clean rutile SnO2 (110) surface, ordered monolayer of the carboxylic acid C5H10O2 (R-COOH → RCOO* + H*, R = butyl, H* on a surface anion)
functional: r²SCAN+rVV10 on rev-vdW-DF2 geometries
remark: not checked against measurements; sensitive to the slab's thickness; a small difference, which magnifies errors
ΔE_rxn per additional molecule for a coverage change from 2.33 to 3.11 nm⁻² (exothermic if negative): -2.2 eV

bare tetragonal SrTiO3(001), TiO2-ended, ordered monolayer of the alcohol C12H26O (R-OH → RO* + H*, R = dodecyl, H* on a surface anion)
functional: rev-vdW-DF2
remark: not checked against measurements; a small difference, which magnifies errors; at one density or more, protons moved, so the layer isn't quite the equation's product
ΔE_rxn per additional molecule for a coverage change from 3.30 to 4.95 nm⁻² (exothermic if negative): -2.0 eV

clean Rh(111) single-crystal surface, ordered monolayer of the amine C6H7N (R-NH2 → RNH2*, R = phenyl)
functional: BEEF-vdW on rev-vdW-DF2 geometries
remark: not checked against measurements; a small difference, which magnifies errors
ΔE_rxn per additional molecule for a coverage change from 3.22 to 4.02 nm⁻² (exothermic if negative): 0.3 eV

clean Cu(110) single-crystal surface, ordered monolayer of the thiol C18H38S (R-SH → RS* + ½ H2, R = octadecyl)
functional: optB88-vdW on rev-vdW-DF2 geometries
remark: not checked against measurements; without the metal adatoms that real thiolates bind; a thicker slab binds a little more weakly; a small difference, which magnifies errors
ΔE_rxn per additional molecule for a coverage change from 3.72 to 4.46 nm⁻² (exothermic if negative): -3.8 eV
ΔE_rxn per additional molecule for a coverage change from 4.46 to 5.58 nm⁻² (exothermic if negative): -3.0 eV

clean GaN(10-10) surface, ordered monolayer of the thiol C11H25NS (R-SH → RS* + H*, R = 11-aminoundecyl, H* on a surface anion)
functional: rev-vdW-DF2
remark: not checked against measurements; a small difference, which magnifies errors
ΔE_rxn per additional molecule for a coverage change from 2.43 to 3.04 nm⁻² (exothermic if negative): -3.9 eV
ΔE_rxn per additional molecule for a coverage change from 3.04 to 4.06 nm⁻² (exothermic if negative): -3.8 eV

clean NiAl(110) surface, ordered monolayer of the carboxylic acid C13H23F3O2 (R-COOH → RCOO* + ½ H2, R = 12,12,12-trifluorododecyl)
functional: r²SCAN+rVV10 on rev-vdW-DF2 geometries
remark: not checked against measurements; a small difference, which magnifies errors
ΔE_rxn per additional molecule for a coverage change from 2.89 to 3.46 nm⁻² (exothermic if negative): -2.5 eV
ΔE_rxn per additional molecule for a coverage change from 3.46 to 4.33 nm⁻² (exothermic if negative): -2.7 eV

bare w-ZnO(10-10), ordered monolayer of the phosphonic acid C2H7O3P (R-PO(OH)2 → RPO3H* + H*, R = ethyl, H* on a surface anion)
functional: BEEF-vdW on rev-vdW-DF2 geometries
remark: not checked against measurements; a small difference, which magnifies errors; at one density or more, protons moved, so the layer isn't quite the equation's product
ΔE_rxn per additional molecule for a coverage change from 2.39 to 2.98 nm⁻² (exothermic if negative): -2.9 eV

bare rutile TiO2(110), ordered monolayer of the carboxylic acid C13H23F3O2 (R-COOH → RCOO* + H*, R = 12,12,12-trifluorododecyl, H* on a surface anion)
functional: r²SCAN+rVV10 on rev-vdW-DF2 geometries
remark: not checked against measurements; sensitive to the slab's thickness; a small difference, which magnifies errors; at one density or more, not every molecule is bonded to the surface; at one density or more, protons moved, so the layer isn't quite the equation's product
ΔE_rxn per additional molecule for a coverage change from 3.49 to 3.92 nm⁻² (exothermic if negative): -1.0 eV

4H-SiC(0001), with one OH on each top Si atom, ordered monolayer of the silanetriol C12H12O3Si (O-H* + R-Si(OH)3 → O-Si(OH)2R* + H2O, R = biphenyl-4-yl)
functional: rev-vdW-DF2
remark: not checked against measurements; on the hexagonally stacked one of this polytype's two terraces; the silanes aren't cross-linked; a small difference, which magnifies errors
ΔE_rxn per additional molecule for a coverage change from 3.49 to 4.07 nm⁻² (exothermic if negative): 0.6 eV